Computed values

* clean Cu(111), reaction [C3H2N2]H* + HfCl4 → [C3H2N2]HfCl3* + HCl at a full inhibitor layer of imidazole (bound by imidazole → C3H3N2* + ½ H2; 6.1 per nm²), 10 Pa gas pressure, 1.48 nm² cell: transition-state theory on r²SCAN+rVV10 (remark: not checked against measurements; with estimated vibrations) Arrhenius activation energy of the surface reaction starting from the adsorbed state at 250 °C 2.22 eV, base-10 logarithm of the Arrhenius A factor for reaction from the adsorbed precursor state in s⁻¹ at 250 °C 12.7, log10[k(250 °C)/s⁻¹] for the adsorbed precursor state reacting -8.7, log10 of the reactive sticking coefficient at 250 °C -21.8
* clean (100)-oriented TiN surface, reaction [C2H5S]* + MoCl5 → Cl* + [C2H5S]MoCl4* at a full inhibitor layer of diethyl disulfide (bound by Et2S2 → 2 C2H5S*; 2.8 per nm²), cell footprint 1.78 nm²: r²SCAN+rVV10 (remark: not checked against measurements) reaction energy from the separated reactants to the adsorbed products -1.57 eV